Simulation summary

Compound & Space group & Functional & Result \\
\hline
Cs$_2$PaBr$_5$F & I4mm & r²SCAN+rVV10 & first-neighbor distance r(Pa–F) 2.08 angstrom; first-neighbor distance r(Pa–Br) 2.79 angstrom; first-neighbor distance r(Cs–Br) 3.83 angstrom \\
Ba$_3$Mg$_4$Si$_4$ & Immm & r2SCAN meta-GGA & nearest-neighbour Si–Si distance 2.47 angstrom; first-neighbor distance r(Mg–Si) 2.82 angstrom; first-neighbor distance r(Ba–Si) 3.34 angstrom \\
TaCoRhZn & F$\bar{4}$3m & r2SCAN meta-GGA & first-neighbor distance r(Co–Zn) 2.62 angstrom; first-neighbor distance r(Ta–Rh) 2.62 angstrom \\
C16H40CuN14 & I4/m & r²SCAN+rVV10 & first-neighbor distance r(C–H) 1.09 angstrom; nearest-neighbour N–N distance 1.16 angstrom; first-neighbor distance r(C–N) 1.52 angstrom; first-neighbor distance r(Cu–N) 1.97 angstrom \\
Ca2Zn2Al3 & C2/m & r2SCAN meta-GGA & first-neighbor distance r(Zn–Al) 2.64 angstrom; nearest-neighbour Al–Al distance 2.67 angstrom; first-neighbor distance r(Ca–Al) 3.10 angstrom \\
Mg$_3$Rh$_4$Ga & R$\bar{3}$m & r2SCAN meta-GGA & first-neighbor distance r(Rh–Ga) 2.58 angstrom; first-neighbor distance r(Mg–Rh) 2.61 angstrom \\
Ba$_3$BiAs$_4$ & Immm & r²SCAN+rVV10 & nearest-neighbour As–As distance 2.44 angstrom; first-neighbor distance r(Bi–As) 2.97 angstrom; first-neighbor distance r(Ba–As) 3.31 angstrom \\
Gd$_4$TiO$_4$Te$_4$ & C2/m & r2SCAN meta-GGA & first-neighbor distance r(Ti–O) 1.94 angstrom; first-neighbor distance r(Gd–O) 2.26 angstrom; first-neighbor distance r(Ti–Te) 2.84 angstrom; first-neighbor distance r(Gd–Te) 3.20 angstrom \\
Y$_3$Fe$_2$Ir$_4$ & P$\bar{1}$ & r2SCAN meta-GGA & first-neighbor distance r(Fe–Ir) 2.55 angstrom; nearest-neighbour Fe–Fe distance 2.56 angstrom; first-neighbor distance r(Y–Ir) 2.95 angstrom \\
MoPt12Zn3 & P4/mmm & r2SCAN meta-GGA & first-neighbor distance r(Pt–Zn) 2.71 angstrom; first-neighbor distance r(Mo–Pt) 2.75 angstrom; nearest-neighbour Pt–Pt distance 2.75 angstrom \\
ordered Zr$_{0.5}$Ti$_{0.5}$CoIrZn & P$\bar{4}$m2 & r2SCAN meta-GGA & first-neighbor distance r(Co–Zn) 2.59 angstrom; first-neighbor distance r(Ir–Zn) 2.59 angstrom; first-neighbor distance r(Ti–Co) 2.59 angstrom; first-neighbor distance r(Ti–Ir) 2.59 angstrom; first-neighbor distance r(Zr–Ir) 2.69 angstrom \\
Cs$_2$Ac$_2$PaS$_6$ & C2/m & r²SCAN+rVV10 & first-neighbor distance r(Pa–S) 2.75 angstrom; first-neighbor distance r(Ac–S) 2.98 angstrom; first-neighbor distance r(Cs–S) 3.53 angstrom \\
Cs$_2$Pb$_2$Si$_2$O$_7$ & P$\bar{3}$m1 & r2SCAN meta-GGA & first-neighbor distance r(Si–O) 1.63 angstrom; first-neighbor distance r(Pb–O) 2.21 angstrom; first-neighbor distance r(Cs–O) 3.15 angstrom \\
Zr3AgO & Cmcm & r2SCAN meta-GGA & first-neighbor distance r(Zr–O) 2.26 angstrom; first-neighbor distance r(Zr–Ag) 2.89 angstrom \\
CsAuSiS$_3$ & C2/m & r²SCAN+rVV10 & first-neighbor distance r(Si–S) 2.10 angstrom; first-neighbor distance r(Au–S) 2.30 angstrom; first-neighbor distance r(Cs–S) 3.61 angstrom \\
Lu$_7$Te & Cmcm & r2SCAN meta-GGA & first-neighbor distance r(Lu–Te) 3.08 angstrom; nearest-neighbour Lu–Lu distance 3.23 angstrom \\
NaNiCo$_2$F$_8$ & Cmmm & r²SCAN+U & first-neighbor distance r(Co–F) 1.91 angstrom; first-neighbor distance r(Ni–F) 1.99 angstrom; first-neighbor distance r(Na–F) 2.18 angstrom \\
Sc$_4$Cu$_2$AgGa & R$\bar{3}$m & r2SCAN meta-GGA & first-neighbor distance r(Sc–Cu) 2.84 angstrom; first-neighbor distance r(Sc–Ga) 2.85 angstrom; first-neighbor distance r(Sc–Ag) 2.88 angstrom \\
PmSI & R-3m & r²SCAN+rVV10 & first-neighbor distance r(Pm–S) 2.76 angstrom; first-neighbor distance r(Pm–I) 3.32 angstrom \\
K4ZnU3N8 & R-3m & r2SCAN meta-GGA & first-neighbor distance r(U–N) 2.17 angstrom; first-neighbor distance r(Zn–N) 2.39 angstrom; first-neighbor distance r(K–N) 2.80 angstrom \\
Hf2Rh2Cu2InAl & P-4m2 & r2SCAN meta-GGA & first-neighbor distance r(Hf–Rh) 2.68 angstrom; first-neighbor distance r(Rh–Al) 2.68 angstrom; first-neighbor distance r(Hf–Cu) 2.69 angstrom; first-neighbor distance r(Cu–In) 2.80 angstrom \\
NiPdPt$_4$ & P4/mmm & r2SCAN meta-GGA & first-neighbor distance r(Ni–Pt) 2.60 angstrom; nearest-neighbour Pd–Pd distance 2.75 angstrom; nearest-neighbour Pt–Pt distance 2.75 angstrom \\
Mg$_8$Zn$_2$In & C2/m & r2SCAN meta-GGA & first-neighbor distance r(Mg–Zn) 2.68 angstrom; first-neighbor distance r(Mg–In) 2.96 angstrom \\
C$_2$H$_8$ClNS & P2$_1$/c & r²SCAN+rVV10 & first-neighbor distance r(H–N) 1.03 angstrom; first-neighbor distance r(C–H) 1.09 angstrom; first-neighbor distance r(H–S) 1.36 angstrom; first-neighbor distance r(H–Cl) 2.09 angstrom \\